First-principles data

## amorphous HfO2 with 6.7 OH/nm², SiH3Cl adsorbed, 1.19 nm² periodic slab model
transition-state theory on optB88-vdW//r²SCAN+rVV10 results
remark: not checked against measurements; one patch of a glass that a learned potential made
Arrhenius activation energy of molecular desorption (250 °C): 0.48 eV
log10 of the rate constant of molecular desorption in s⁻¹ (150 °C): 11.4
log10 of the rate constant of molecular desorption in s⁻¹ (250 °C): 12.5